| compound | space group | system | theory | remark | lowest energy change on exchanging the positions of two dissimilar atoms [eV] |
|---|---|---|---|---|---|
| Ag4HgGe2S7 | Cc, monoclinic | - | DFT (r2SCAN) | - | -0.01 |
| Li3LaAs2 | P-3m1, trigonal | - | DFT (r2SCAN) | - | 2.47 |
| Cu2ZnSiTeSe3 | Cm | - | r2SCAN+rVV10 | - | 0.16 |
| GdAg3Se3 | R-3, rhombohedral | - | DFT (r2SCAN) | - | 1.50 |
| Th3NiSi2 | Pnma, orthorhombic | - | DFT (r2SCAN) | - | 1.04 |
| AgCuHgSiSe4 | I-4, tetragonal | - | r2SCAN+rVV10 | - | 0.08 |
| Ta3Fe8Al | P3m1, trigonal | - | DFT (r2SCAN) | - | -0.26 |
| TmLuOs | Pnma | - | DFT (r2SCAN) | - | 0.07 |
| LaNi4Cu | P-6m2, hexagonal | - | DFT (r2SCAN) | - | -0.01 |
| Mn2Co3Si | P-3m1, trigonal | elements: metals | DFT (r2SCAN) | - | 0.45 |
| wurtzite-derived zinc titanium nitride | - | elements: metals | r2SCANh | - | 0.80 |
| BaCoSi2 | Pmmn | - | DFT (r2SCAN) | - | 1.90 |
| Tl2ZnSnTe4 | I-42m, tetragonal | - | r2SCAN+rVV10 | - | 0.38 |
| Fe3Pd13 | Amm2 | - | DFT (r2SCAN) | - | -0.14 |
| In2BiP | I-42d, tetragonal | - | r2SCAN+rVV10 | - | 1.65 |
| CuAlSnS4 | Imma, orthorhombic | - | DFT (r2SCAN) | - | 0.03 |
| SmMn2Ge2 | I4/mmm, tetragonal | - | DFT (r2SCAN) | - | 2.42 |
| YCuTe2 | P2/m | - | r2SCAN+rVV10 | another defect is cheaper | 1.89 |
| Ca2Mg2As3 | C2/m, monoclinic | elements: metals | DFT (r2SCAN) | - | 1.57 |
| ordered Ga0.5Al0.5Sb | P-4m2, tetragonal | elements: metals | DFT (r2SCAN) | - | -0.01 |
| ordered InSb0.5As0.5 | P-4m2, tetragonal | elements: metals | DFT (r2SCAN) | - | -0.06 |
| Na2BeSe2 | Ibam | - | r2SCAN+rVV10 | - | 2.13 |
| MgIn2Te4 | I-4 | elements: metals | r2SCAN+rVV10 | - | 0.19 |
| CsCl-type MnZn | - | - | DFT (r2SCAN) | - | 0.72 |